Calculated properties

With ωB97M-V/SMD//B3LYP-D4 with no outer waters, we obtain for the neutral complex [Ba(C$_{2}$O$_{4}$)(H$_{2}$O)$_{8}$] in water (tricapped trigonal prismatic, singlet, ligand bound by 1 carboxyl O; ligand, in any protonation state: oxalate) a HOMO energy of -9.235 eV, a LUMO energy (may be a diffuse state) of 0.310 eV, a continuum solvation energy of -394.7 kJ/mol and a dipole moment of 35.82 D. Calculations on aqueous [Pb(H3SiO4)2(H2O)2] (distorted seesaw, singlet, ligand bound by 2 O, protonated at O ×6; ligand, in any protonation state: silicate) with ωB97M-V/SMD//B3LYP-D4 with no outer waters yield a HOMO energy of -10.184 eV, a LUMO energy (may be a diffuse state) of 0.591 eV, a continuum solvation energy of -202.6 kJ/mol and a dipole moment of 11.04 D. With ωB97M-V/SMD//B3LYP-D4 with no outer waters, we obtain for aqueous [Ce(C3H6NO2)(H2O)7]²⁺ (capped square antiprismatic, doublet, ligand bound by 1 amine N and 1 carboxyl O; ligand, in any protonation state: L-alaninate) a HOMO energy of -8.904 eV, a LUMO energy (may be a diffuse state) of 0.278 eV, a continuum solvation energy of -985.9 kJ/mol and a dipole moment (about the center of mass) of 19.14 D. Calculations on [Pt(C$_{2}$O$_{4}$)$_{2}$]²⁻(aq) (square planar, singlet, ligand bound by 4 carboxyl O; ligand, in any protonation state: oxalate) with ωB97M-V/SMD//B3LYP-D4 with no outer waters yield a HOMO energy of -9.091 eV, a LUMO energy (may be a diffuse state) of 0.789 eV, a continuum solvation energy of -684.3 kJ/mol and a dipole moment (about the center of mass) of 0.03 D. Calculations on the neutral complex [Cd(C$_{6}$H$_{6}$O$_{7}$)(H$_{2}$O)$_{3}$] in water (distorted octahedral, singlet, ligand bound by 1 alcohol OH and 2 carboxyl O, protonated at carboxyl O and coordinated alcohol O; ligand, in any protonation state: citrate) with ωB97M-V/SMD//B3LYP-D4 with no outer waters yield a HOMO energy of -9.926 eV, a LUMO energy (may be a diffuse state) of 0.412 eV, a continuum solvation energy of -340.6 kJ/mol and a dipole moment of 30.56 D. With ωB97M-V/SMD//B3LYP-D4 with no outer waters, we obtain for [Co(C$_{6}$H$_{6}$NO$_{6}$)(H$_{2}$O)$_{2}$]⁻ dissolved in water (distorted octahedral, quartet, ligand bound by 1 amine N and 3 carboxyl O; ligand, in any protonation state: nitrilotriacetate) a HOMO energy of -8.928 eV, a LUMO energy (may be a diffuse state) of 0.733 eV, a continuum solvation energy of -341.4 kJ/mol and a dipole moment (about the center of mass) of 7.97 D.